Relaxed structures from a DFT study of NH3 adsorbed on Ir(211) precovered with 1.6 (Cp) per nm²

They can include metastable forms and reference structures, such as a clean host or a free molecule. Learned potentials proposed many of the starting structures, and made any amorphous part.

A slab (C15H18Ir120N), relaxed in rev-vdW-DF2 with the first 60 atoms held:
154
Lattice="13.643 0 0 -2.7286 13.3674 0 0 0 25" pbc="T T F"
Ir 6.822 0 6
Ir -0.273 1.337 6
Ir 6.276 2.674 6
Ir -0.819 4.01 6
Ir 5.73 5.347 6
Ir -1.364 6.684 6
Ir 5.184 8.02 6
Ir -1.91 9.357 6
Ir 4.639 10.694 6
Ir -2.456 12.031 6
Ir 2.183 0.446 6.788
Ir 8.732 1.782 6.788
Ir 1.637 3.119 6.788
Ir 8.186 4.456 6.788
Ir 1.091 5.792 6.788
Ir 7.64 7.129 6.788
Ir 0.546 8.466 6.788
Ir 7.094 9.803 6.788
Ir 0 11.139 6.788
Ir 6.549 12.476 6.788
Ir 11.187 0.891 7.575
Ir 4.093 2.228 7.575
Ir 10.642 3.565 7.575
Ir 3.547 4.901 7.575
Ir 10.096 6.238 7.575
Ir 3.002 7.575 7.575
Ir 9.55 8.912 7.575
Ir 2.456 10.248 7.575
Ir 9.004 11.585 7.575
Ir 1.91 12.922 7.575
Ir 0 0 8.363
Ir 6.549 1.337 8.363
Ir -0.546 2.674 8.363
Ir 6.003 4.01 8.363
Ir -1.091 5.347 8.363
Ir 5.457 6.684 8.363
Ir -1.637 8.02 8.363
Ir 4.912 9.357 8.363
Ir -2.183 10.694 8.363
Ir 4.366 12.031 8.363
Ir 9.004 0.446 9.151
Ir 1.91 1.782 9.151
Ir 8.459 3.119 9.151
Ir 1.364 4.456 9.151
Ir 7.913 5.792 9.151
Ir 0.819 7.129 9.151
Ir 7.367 8.466 9.151
Ir 0.273 9.803 9.151
Ir 6.822 11.139 9.151
Ir -0.273 12.476 9.151
Ir 4.366 0.891 9.938
Ir 10.914 2.228 9.938
Ir 3.82 3.565 9.938
Ir 10.369 4.901 9.938
Ir 3.274 6.238 9.938
Ir 9.823 7.575 9.938
Ir 2.729 8.912 9.938
Ir 9.277 10.248 9.938
Ir 2.183 11.585 9.938
Ir 8.732 12.922 9.938
Ir 13.343 1.332 10.72
Ir 6.249 2.665 10.711
Ir 12.795 3.998 10.717
Ir 5.702 5.349 10.714
Ir 12.252 6.687 10.721
Ir 5.162 8.021 10.725
Ir 11.71 9.357 10.724
Ir 4.618 10.691 10.729
Ir 11.161 12.02 10.733
Ir 4.071 13.356 10.723
Ir 1.601 3.11 11.449
Ir 2.157 0.43 11.454
Ir 8.702 1.77 11.456
Ir 8.156 4.453 11.456
Ir 1.058 5.793 11.463
Ir 7.616 7.134 11.46
Ir 0.52 8.474 11.48
Ir 7.077 9.807 11.479
Ir -0.02 11.123 11.479
Ir 6.532 12.46 11.476
Ir 11.197 0.875 12.279
Ir 4.094 2.225 12.259
Ir 10.632 3.592 12.289
Ir 3.549 4.901 12.258
Ir 10.098 6.241 12.278
Ir 3.009 7.598 12.277
Ir 9.556 8.912 12.324
Ir 2.461 10.248 12.288
Ir 9.007 11.577 12.289
Ir 1.923 12.904 12.281
Ir 0.002 0.006 13.126
Ir 6.534 1.332 13.141
Ir 5.995 4.002 13.092
Ir -1.084 5.336 13.091
Ir -1.635 8.027 13.109
Ir 4.914 9.361 13.128
Ir -2.178 10.698 13.139
Ir 4.369 12.027 13.128
Ir 13.093 2.67 13.15
Ir 5.451 6.683 13.159
Ir 8.954 0.473 13.759
Ir 1.886 1.795 13.78
Ir 8.431 3.114 13.776
Ir 1.354 4.436 13.78
Ir 7.858 5.767 13.757
Ir 0.799 7.091 13.761
Ir 7.335 8.429 13.768
Ir -0.314 12.506 13.762
Ir 0.222 9.791 13.911
Ir 6.758 11.135 13.907
Ir 4.255 0.89 14.489
Ir 10.809 2.201 14.489
Ir 3.176 6.196 14.488
Ir 3.76 3.553 14.551
Ir 10.332 4.845 14.637
Ir 9.775 7.524 14.567
Ir 2.657 8.851 14.563
Ir 9.189 10.216 14.564
Ir 2.093 11.612 14.561
Ir 8.637 12.949 14.559
H -0.922 5.877 16.148
C 0.428 9.84 16.095
C 6.944 11.195 16.086
H 5.804 3.151 16.186
N 5.004 3.787 16.288
H 5.351 4.753 16.301
C 11.64 5.935 16.267
C 10.888 7.206 16.362
C 1.524 8.856 16.39
C 8.027 10.201 16.375
C 1.05 11.175 16.388
C 7.58 12.522 16.383
H -0.572 9.643 16.503
H 5.94 11 16.484
C 9.501 6.844 16.598
H 9.723 0.004 16.735
C 10.812 4.851 16.715
C 9.464 5.355 16.651
H 11.368 8.126 16.702
H 7.787 9.194 16.717
C 2.753 9.563 16.652
C 9.262 10.889 16.658
C 2.457 11.007 16.652
H 0.454 12.016 16.743
C 8.983 12.337 16.658
H 1.309 7.85 16.755
H 8.586 4.789 16.959
H 11.148 3.889 17.1
H 4.507 3.583 17.16
H 8.79 7.443 17.17
H 3.62 9.142 17.162
H 10.116 10.46 17.186
H 3.088 11.737 17.16
H 9.625 13.06 17.162

A slab (C15H18Ir120N), relaxed in rev-vdW-DF2 with the first 60 atoms held:
154
Lattice="13.643 0 0 -2.7286 13.3674 0 0 0 25" pbc="T T F"
Ir 6.822 0 6
Ir -0.273 1.337 6
Ir 6.276 2.674 6
Ir -0.819 4.01 6
Ir 5.73 5.347 6
Ir -1.364 6.684 6
Ir 5.184 8.02 6
Ir -1.91 9.357 6
Ir 4.639 10.694 6
Ir -2.456 12.031 6
Ir 2.183 0.446 6.788
Ir 8.732 1.782 6.788
Ir 1.637 3.119 6.788
Ir 8.186 4.456 6.788
Ir 1.091 5.792 6.788
Ir 7.64 7.129 6.788
Ir 0.546 8.466 6.788
Ir 7.094 9.803 6.788
Ir 0 11.139 6.788
Ir 6.549 12.476 6.788
Ir 11.187 0.891 7.575
Ir 4.093 2.228 7.575
Ir 10.642 3.565 7.575
Ir 3.547 4.901 7.575
Ir 10.096 6.238 7.575
Ir 3.002 7.575 7.575
Ir 9.55 8.912 7.575
Ir 2.456 10.248 7.575
Ir 9.004 11.585 7.575
Ir 1.91 12.922 7.575
Ir 0 0 8.363
Ir 6.549 1.337 8.363
Ir -0.546 2.674 8.363
Ir 6.003 4.01 8.363
Ir -1.091 5.347 8.363
Ir 5.457 6.684 8.363
Ir -1.637 8.02 8.363
Ir 4.912 9.357 8.363
Ir -2.183 10.694 8.363
Ir 4.366 12.031 8.363
Ir 9.004 0.446 9.151
Ir 1.91 1.782 9.151
Ir 8.459 3.119 9.151
Ir 1.364 4.456 9.151
Ir 7.913 5.792 9.151
Ir 0.819 7.129 9.151
Ir 7.367 8.466 9.151
Ir 0.273 9.803 9.151
Ir 6.822 11.139 9.151
Ir -0.273 12.476 9.151
Ir 4.366 0.891 9.938
Ir 10.914 2.228 9.938
Ir 3.82 3.565 9.938
Ir 10.369 4.901 9.938
Ir 3.274 6.238 9.938
Ir 9.823 7.575 9.938
Ir 2.729 8.912 9.938
Ir 9.277 10.248 9.938
Ir 2.183 11.585 9.938
Ir 8.732 12.922 9.938
Ir 13.343 1.331 10.716
Ir 6.249 2.661 10.711
Ir 12.793 4.009 10.718
Ir 5.702 5.355 10.716
Ir 12.252 6.685 10.726
Ir 5.166 8.019 10.722
Ir 11.71 9.353 10.732
Ir 4.616 10.686 10.732
Ir 11.164 12.016 10.723
Ir 4.069 13.362 10.719
Ir 2.155 0.431 11.456
Ir 8.703 1.772 11.452
Ir 1.601 3.113 11.453
Ir 8.153 4.454 11.46
Ir 1.057 5.795 11.458
Ir 7.611 7.137 11.48
Ir 0.521 8.472 11.478
Ir 7.08 9.792 11.479
Ir -0.019 11.122 11.479
Ir 6.533 12.464 11.457
Ir 11.189 0.887 12.275
Ir 4.096 2.228 12.256
Ir 10.642 3.538 12.29
Ir 3.552 4.901 12.261
Ir 10.101 6.255 12.281
Ir 3.007 7.602 12.28
Ir 9.547 8.92 12.287
Ir 2.461 10.249 12.289
Ir 9.013 11.589 12.324
Ir 1.92 12.901 12.277
Ir 0.004 0.005 13.101
Ir -0.542 2.678 13.096
Ir 5.988 4.007 13.079
Ir 12.545 5.342 13.142
Ir -1.635 8.024 13.132
Ir 4.914 9.362 13.128
Ir -2.177 10.694 13.136
Ir 4.369 12.035 13.135
Ir 6.539 1.337 13.16
Ir 5.444 6.689 13.156
Ir 8.946 0.449 13.755
Ir 1.898 1.795 13.779
Ir 8.426 3.114 13.777
Ir 1.354 4.439 13.781
Ir 7.877 5.752 13.761
Ir 0.789 7.085 13.763
Ir 6.784 11.164 13.767
Ir -0.315 12.508 13.762
Ir 7.305 8.446 13.905
Ir 0.22 9.793 13.907
Ir 4.26 0.89 14.489
Ir 10.258 4.883 14.49
Ir 3.172 6.2 14.49
Ir 10.858 2.266 14.637
Ir 3.758 3.553 14.554
Ir 9.745 7.514 14.562
Ir 2.654 8.85 14.564
Ir 9.184 10.242 14.562
Ir 2.092 11.613 14.56
Ir 8.676 12.953 14.562
H 5.857 3.211 16.132
C 7.5 8.468 16.087
C 0.416 9.835 16.09
H -0.206 2.289 16.165
C 12.471 1.797 16.27
N 5.026 3.8 16.272
H 5.326 4.78 16.312
C 12.304 0.328 16.356
C 8.61 7.501 16.386
C 1.509 8.85 16.387
C 8.103 9.809 16.373
C 1.038 11.169 16.384
H 6.5 8.254 16.485
H -0.588 9.631 16.486
C 10.891 0.09 16.594
C 10.247 1.432 16.648
C 11.269 2.444 16.721
H 8.41 6.491 16.745
H 1.29 7.843 16.743
C 9.826 8.226 16.658
C 2.737 9.556 16.655
C 9.51 9.666 16.657
H 7.484 10.64 16.708
C 2.444 11 16.653
H 0.444 12.013 16.738
H 10.396 13.05 16.675
H 9.209 1.585 16.937
H 4.562 3.542 17.147
H 11.181 3.455 17.113
H 10.698 7.814 17.168
H 3.602 9.134 17.169
H 10.121 10.401 17.185
H 3.078 11.728 17.16
H 7.758 12.621 17.167

A slab (C15H18Ir120N), relaxed in rev-vdW-DF2 with the first 60 atoms held:
154
Lattice="13.643 0 0 -2.7286 13.3674 0 0 0 25" pbc="T T F"
Ir 6.822 0 6
Ir -0.273 1.337 6
Ir 6.276 2.674 6
Ir -0.819 4.01 6
Ir 5.73 5.347 6
Ir -1.364 6.684 6
Ir 5.184 8.02 6
Ir -1.91 9.357 6
Ir 4.639 10.694 6
Ir -2.456 12.031 6
Ir 2.183 0.446 6.788
Ir 8.732 1.782 6.788
Ir 1.637 3.119 6.788
Ir 8.186 4.456 6.788
Ir 1.091 5.792 6.788
Ir 7.64 7.129 6.788
Ir 0.546 8.466 6.788
Ir 7.094 9.803 6.788
Ir 0 11.139 6.788
Ir 6.549 12.476 6.788
Ir 11.187 0.891 7.575
Ir 4.093 2.228 7.575
Ir 10.642 3.565 7.575
Ir 3.547 4.901 7.575
Ir 10.096 6.238 7.575
Ir 3.002 7.575 7.575
Ir 9.55 8.912 7.575
Ir 2.456 10.248 7.575
Ir 9.004 11.585 7.575
Ir 1.91 12.922 7.575
Ir 0 0 8.363
Ir 6.549 1.337 8.363
Ir -0.546 2.674 8.363
Ir 6.003 4.01 8.363
Ir -1.091 5.347 8.363
Ir 5.457 6.684 8.363
Ir -1.637 8.02 8.363
Ir 4.912 9.357 8.363
Ir -2.183 10.694 8.363
Ir 4.366 12.031 8.363
Ir 9.004 0.446 9.151
Ir 1.91 1.782 9.151
Ir 8.459 3.119 9.151
Ir 1.364 4.456 9.151
Ir 7.913 5.792 9.151
Ir 0.819 7.129 9.151
Ir 7.367 8.466 9.151
Ir 0.273 9.803 9.151
Ir 6.822 11.139 9.151
Ir -0.273 12.476 9.151
Ir 4.366 0.891 9.938
Ir 10.914 2.228 9.938
Ir 3.82 3.565 9.938
Ir 10.369 4.901 9.938
Ir 3.274 6.238 9.938
Ir 9.823 7.575 9.938
Ir 2.729 8.912 9.938
Ir 9.277 10.248 9.938
Ir 2.183 11.585 9.938
Ir 8.732 12.922 9.938
Ir 13.341 1.337 10.712
Ir 6.244 2.679 10.722
Ir 12.801 4.013 10.723
Ir 5.708 5.345 10.725
Ir 12.259 6.68 10.729
Ir 5.159 8.011 10.732
Ir 11.712 9.348 10.725
Ir 4.612 10.685 10.718
Ir 11.162 12.021 10.714
Ir 4.065 13.358 10.717
Ir 6.517 12.468 11.447
Ir 2.154 0.438 11.457
Ir 8.695 1.783 11.462
Ir 1.609 3.12 11.456
Ir 8.153 4.462 11.481
Ir 1.07 5.8 11.476
Ir 7.62 7.113 11.479
Ir 0.531 8.454 11.479
Ir 7.071 9.789 11.455
Ir -0.025 11.124 11.46
Ir 11.189 0.895 12.257
Ir 4.097 2.198 12.293
Ir 10.646 3.588 12.279
Ir 3.552 4.92 12.282
Ir 10.1 6.241 12.288
Ir 3 7.584 12.289
Ir 9.564 8.893 12.281
Ir 2.46 10.249 12.32
Ir 9.005 11.585 12.26
Ir 1.91 12.918 12.274
Ir 13.633 0.005 13.093
Ir 6.552 1.334 13.09
Ir 13.082 2.675 13.143
Ir -1.092 5.351 13.13
Ir 5.46 6.689 13.132
Ir -1.634 8.017 13.126
Ir 4.915 9.365 13.133
Ir 4.372 12.027 13.108
Ir 5.995 4.014 13.15
Ir 11.453 10.694 13.158
Ir 8.999 0.425 13.778
Ir 1.882 1.776 13.778
Ir 8.433 3.079 13.763
Ir 1.33 4.413 13.759
Ir 7.326 8.498 13.762
Ir 0.229 9.827 13.767
Ir 6.803 11.153 13.781
Ir -0.334 12.479 13.758
Ir 7.859 5.782 13.905
Ir 0.759 7.109 13.906
Ir 10.812 2.188 14.488
Ir 3.711 3.548 14.492
Ir 9.172 10.248 14.489
Ir 4.31 0.926 14.638
Ir 10.292 4.842 14.562
Ir 3.199 6.177 14.564
Ir 9.729 7.601 14.563
Ir 2.635 8.906 14.559
Ir 2.124 11.614 14.56
Ir 8.672 12.912 14.553
H 6.92 0.927 16.137
C 8.054 5.823 16.09
C 0.949 7.131 16.085
H 10.695 12.491 16.208
C 5.951 0.446 16.256
H 13.031 0.745 16.27
C 3.043 12.347 16.347
N 9.919 13.159 16.287
C 9.15 4.841 16.385
C 2.056 6.162 16.387
C 8.673 7.158 16.386
C 1.554 8.472 16.37
H 7.05 5.616 16.483
H -0.051 6.916 16.482
C 1.629 12.122 16.598
C 3.728 0.104 16.657
C 4.76 1.106 16.714
H 8.934 3.833 16.742
H 1.851 5.153 16.743
C 10.377 5.548 16.653
C 3.272 6.886 16.661
C 10.08 6.992 16.655
H 8.077 8 16.738
C 2.96 8.327 16.656
H 0.935 9.304 16.705
H 3.861 11.695 16.659
H 2.699 0.271 16.971
H 4.684 2.12 17.104
H 11.242 5.126 17.165
H 4.143 6.477 17.174
H 10.708 7.721 17.168
H 3.576 9.061 17.178
H 1.225 11.289 17.175
H 9.414 13.002 17.163

A slab (C15H18Ir120N), relaxed in rev-vdW-DF2 with the first 60 atoms held:
154
Lattice="13.643 0 0 -2.7286 13.3674 0 0 0 25" pbc="T T F"
Ir 6.822 0 6
Ir -0.273 1.337 6
Ir 6.276 2.674 6
Ir -0.819 4.01 6
Ir 5.73 5.347 6
Ir -1.364 6.684 6
Ir 5.184 8.02 6
Ir -1.91 9.357 6
Ir 4.639 10.694 6
Ir -2.456 12.031 6
Ir 2.183 0.446 6.788
Ir 8.732 1.782 6.788
Ir 1.637 3.119 6.788
Ir 8.186 4.456 6.788
Ir 1.091 5.792 6.788
Ir 7.64 7.129 6.788
Ir 0.546 8.466 6.788
Ir 7.094 9.803 6.788
Ir 0 11.139 6.788
Ir 6.549 12.476 6.788
Ir 11.187 0.891 7.575
Ir 4.093 2.228 7.575
Ir 10.642 3.565 7.575
Ir 3.547 4.901 7.575
Ir 10.096 6.238 7.575
Ir 3.002 7.575 7.575
Ir 9.55 8.912 7.575
Ir 2.456 10.248 7.575
Ir 9.004 11.585 7.575
Ir 1.91 12.922 7.575
Ir 0 0 8.363
Ir 6.549 1.337 8.363
Ir -0.546 2.674 8.363
Ir 6.003 4.01 8.363
Ir -1.091 5.347 8.363
Ir 5.457 6.684 8.363
Ir -1.637 8.02 8.363
Ir 4.912 9.357 8.363
Ir -2.183 10.694 8.363
Ir 4.366 12.031 8.363
Ir 9.004 0.446 9.151
Ir 1.91 1.782 9.151
Ir 8.459 3.119 9.151
Ir 1.364 4.456 9.151
Ir 7.913 5.792 9.151
Ir 0.819 7.129 9.151
Ir 7.367 8.466 9.151
Ir 0.273 9.803 9.151
Ir 6.822 11.139 9.151
Ir -0.273 12.476 9.151
Ir 4.366 0.891 9.938
Ir 10.914 2.228 9.938
Ir 3.82 3.565 9.938
Ir 10.369 4.901 9.938
Ir 3.274 6.238 9.938
Ir 9.823 7.575 9.938
Ir 2.729 8.912 9.938
Ir 9.277 10.248 9.938
Ir 2.183 11.585 9.938
Ir 8.732 12.922 9.938
Ir 13.344 1.328 10.732
Ir 6.255 2.665 10.725
Ir 12.798 4.002 10.718
Ir 5.705 5.337 10.713
Ir 12.251 6.675 10.717
Ir 5.156 8.021 10.712
Ir 11.702 9.363 10.722
Ir 4.615 10.697 10.723
Ir 11.165 12.029 10.725
Ir 4.073 13.363 10.729
Ir 1.06 5.784 11.447
Ir 2.163 0.43 11.479
Ir 8.717 1.771 11.479
Ir 1.614 3.105 11.455
Ir 8.161 4.44 11.459
Ir 7.611 7.121 11.457
Ir 0.509 8.467 11.462
Ir 7.067 9.804 11.456
Ir -0.033 11.146 11.481
Ir 6.527 12.484 11.476
Ir 11.186 0.901 12.288
Ir 4.107 2.209 12.281
Ir 10.646 3.566 12.32
Ir 3.548 4.901 12.26
Ir 10.096 6.235 12.274
Ir 3.004 7.579 12.256
Ir 9.555 8.881 12.293
Ir 2.461 10.272 12.278
Ir 9.01 11.604 12.282
Ir 1.915 12.925 12.288
Ir 0.003 0.005 13.132
Ir 6.552 1.334 13.126
Ir -0.542 2.681 13.133
Ir -1.085 5.344 13.109
Ir 5.447 6.689 13.093
Ir -1.633 8.018 13.09
Ir 4.896 9.358 13.144
Ir 4.366 12.034 13.13
Ir 5.996 4.01 13.158
Ir 11.453 10.698 13.15
Ir 1.869 1.814 13.762
Ir 8.415 3.143 13.767
Ir 1.346 4.47 13.78
Ir 7.852 5.795 13.757
Ir 0.814 7.109 13.778
Ir 7.339 8.46 13.778
Ir 0.247 9.762 13.763
Ir 6.788 11.097 13.759
Ir 8.945 0.425 13.906
Ir -0.327 12.466 13.905
Ir 3.715 3.565 14.49
Ir 2.627 8.871 14.488
Ir 9.168 10.232 14.492
Ir 4.272 0.917 14.563
Ir 10.821 2.223 14.559
Ir 10.309 4.93 14.561
Ir 3.215 6.228 14.553
Ir 9.769 7.61 14.638
Ir 2.107 11.526 14.562
Ir 8.656 12.861 14.563
C 9.136 0.448 16.085
H -1.263 7.608 16.132
C -0.132 12.506 16.09
H 5.223 5.79 16.222
C 11.228 5.663 16.347
N 4.461 6.477 16.286
C 11.41 7.128 16.254
H 4.866 7.421 16.254
C 3.216 0.474 16.386
C 9.74 1.79 16.37
C 0.964 11.524 16.384
C 7.514 12.847 16.386
H 8.135 0.234 16.482
H -1.136 12.299 16.482
C 9.814 5.441 16.599
C 11.458 0.203 16.66
C 4.622 0.308 16.655
H 2.619 1.316 16.738
C 11.146 1.644 16.656
H 9.122 2.622 16.706
H 12.045 5.01 16.66
C 9.187 6.791 16.658
C 10.222 7.792 16.714
H 0.748 10.516 16.741
H 7.308 11.837 16.743
C 2.191 12.231 16.653
H 8.159 6.962 16.974
H 10.148 8.806 17.101
H 5.251 1.037 17.168
H 11.763 2.377 17.178
H 9.408 4.609 17.177
H 3.95 6.347 17.164
H 3.057 11.809 17.165
H 9.601 13.16 17.173
